Simulation summary

L12 Ni3Fe (Pm-3m), Nb substituting for Fe, 1 in 8 by r2SCAN+rVV10 → substitution energy 0.05 eV
Y2Sc3In3N8 (C2/m, monoclinic), Ge_N center (site 3 of 5), 1 in 16 by r2SCAN0 → net spin moment of the cell 1 μB, largest spin moment on one atom 0.364 μB
Rb2NaRhCl6 (P-3m1), (10-10) surface, 12.0 Å film by HSEsol (remark: doubtful: it includes the strain energy of another functional's geometry) → surface energy 0.11 J/m2
(001) Sr8N4O surface (F-43m, cubic), 5.4 Å film by DFT (PBEsol) (remark: doubtful) → work function 2.48 eV
Sr4CaO5 (I4/m), (001) surface, 10.1 Å film by WC (remark: doubtful: it includes the strain energy of another functional's geometry) → surface energy 0.69 J/m2
La2Ni4GaSi3 (P-4m2, tetragonal), neutral V_Si center (4-fold site), 30-atom cell, from the pure elements by DFT-LDA (remark: doubtful: it includes the strain energy of another functional's geometry) → formation energy 2.90 eV
Hf4TaSe10 (P-1, triclinic), La_Hf center (site 1 of 2), 1 in 8 by rVV10 → substitution energy -0.35 eV
(001) CaZn3Ge2 surface (C2/m, monoclinic), 13.5 Å film by r2SCAN+SOC → work function 2.96 eV
(11-20) SnGe4S2Te3 surface (R3m, rhombohedral), 6.1 Å film by hybrid DFT (HSE06) (remark: doubtful: it includes the strain energy of another functional's geometry) → surface energy 0.29 J/m2
V12AuGa3 (Pmmm, orthorhombic), neutral Vac_V center (site 3 of 5), 32-atom cell by DFT (PBEsol) → density of states within about 0.4 eV of the Fermi level 1.306 states/eV per atom
GaAl3Sb4 (Cc, monoclinic), neutral V_Al center (site 3 of 3), 32-atom cell, from the pure elements by OFR2 (remark: doubtful: it includes the strain energy of another functional's geometry) → formation energy 2.83 eV
(010) CuCdAlTe3 surface (Cm, monoclinic), 6.5 Å film by SOGGA → calculated smallest direct gap 0.978 eV
SrVSi2O7 (P21/m, monoclinic) by PBEsol+U → largest spin moment on one atom 1.044 μB
(001) CdZnGe2O6 surface (C2/c, monoclinic), 10.6 Å film by hybrid DFT (HSE06) → calculated band gap 3.37 eV
Al4CO4 (Cmc21), Ni substituting for Al (site 2 of 3), 1 in 24 by r2SCAN+rVV10 (remark: doubtful) → calculated widest gap near the Fermi level 1.767 eV
Te2O3F2 (P-1, triclinic), two-dimensional (2D) nanosheet, 2 layers by HSE06+D3 → calculated smallest direct gap 4.955 eV